Simulation summary

r2SCAN ΔSCF on r2SCAN+rVV10 geometries predicts that a surface Ta atom (bonded to 10 Ta, and to N of the adsorbate; 0.4 Å above the adsorbate-free surface's top heavy atom) beside intact adsorbed SiMe3(NHSiMe3) on bare (110)-oriented tantalum surface (coverage 0.81 per nm²) (remark: its lab check passed, but had no case like this) has a core-level Ta 4f7/2 binding energy (from the Fermi level, calibrated to one measured line) of 22.41 eV, a core-level Ta 4f7/2 binding-energy shift (relative to the substrate's own line) of 0.85 eV, an initial-state part of the Ta 4f7/2 shift (relative to the substrate's own line) of 0.96 eV and a final-state (screening) part of the Ta 4f7/2 shift (relative to the substrate's own line) of -0.11 eV.

RPBE ΔSCF on r2SCAN+rVV10 geometries predicts that a surface Ta atom (bonded to 4 N, and to O of the adsorbate; 0.1 Å below the adsorbate-free surface's top heavy atom) beside adsorbed atomic O on bare cubic TaN(100), distorted (coverage 0.65 per nm²) (remark: its lab check passed, but had no case like this; the thin slab distorts; the surface is metastable, as it has a lower form; a lower magnetic state wasn't used; the slab is probably too thin, so it may be 0.4 eV off; its calibration, in a metal, may not carry over; a bond of the surface opens) has a core-level Ta 4f7/2 binding energy (from the Fermi level, calibrated to one measured line) of 23.94 eV.